Simulation summary

(101) face of alpha-cristobalite SiO2 carrying 4.9 hydroxyls per square nanometre as single silanols, adsorbed product of the step O-AlMe(OiPr)* → O-AlHMe* + Me2C=O (earlier: AlMe2(OiPr) monomer binds at O-H and loses Me as CH4), adsorbed at an areal density of 0.61/nm²; r²SCAN on r²SCAN+rVV10 geometries (remark: the product may have lower forms); ΔE_vac relative to the adsorbate-free surface 0.06 eV
hydroxylated wz-ZnO(0001) (5.6 μ-OH nm⁻²), adsorbed product of the step O-H* + GaCl3 → O-GaCl2* + HCl, adsorbed at an areal density of 0.92/nm²; r²SCAN on r²SCAN+rVV10 geometries (remark: the slab has an unscreened polarization field; the product may have lower forms); ΔE_vac relative to the adsorbate-free surface 1.64 eV
OH-covered β-Ga2O3(010) (terminal hydroxyl density 5.8 nm⁻², bridging hydroxyl density 5.8 nm⁻²), reacted HCOOH (split into CHO2 (on Ga) and H (on O)), adsorbed at an areal density of 0.73/nm²; r²SCAN on r²SCAN+rVV10 geometries (remark: other products may be lower); ΔE_vac relative to the adsorbate-free surface 0.14 eV
pristine MgO (100) facet, intact adsorbed MoF6, adsorbed at an areal density of 0.71/nm²; r²SCAN on r²SCAN+rVV10 geometries (remark: a bond of the surface opens); ΔE_vac relative to the adsorbate-free surface 1.02 eV
(NH2 + H)/Si(100)-(2×1) (one pair per dimer, all NH2 on one side of the row), intact adsorbed SiH2I2, adsorbed at an areal density of 0.85/nm²; r²SCAN on r²SCAN+rVV10 geometries (remark: at best metastable, as a reacted form is lower); ΔE_vac relative to the adsorbate-free surface 1.21 eV
amorphous Al2O3 with 7.2 F atoms/nm², intact adsorbed SiMe2(NMe2)2, adsorbed at an areal density of 0.90/nm²; r²SCAN on r²SCAN+rVV10 geometries (remark: one small patch, and a learned potential made the glass; the surface is metastable, as it has a lower form); ΔE_vac relative to the adsorbate-free surface -2.33 eV
bare Ge(100) p(2×2) surface with tilted dimers, intact adsorbed NMe3, adsorbed at an areal density of 0.78/nm²; r²SCAN on r²SCAN+rVV10 geometries; ΔE_vac relative to the adsorbate-free surface -0.93 eV
non-crystalline Ta2O5 carrying 4.7 OH per nm² of surface, adsorbed product of the step O-H* + AlMe2(OiPr) → O-AlMe(OiPr)* + CH4, adsorbed at an areal density of 0.79/nm²; r²SCAN on r²SCAN+rVV10 geometries (remark: one small patch, and a learned potential made the glass; the surface is metastable, as it has a lower form; the product may have lower forms); ΔE_vac relative to the adsorbate-free surface 0.30 eV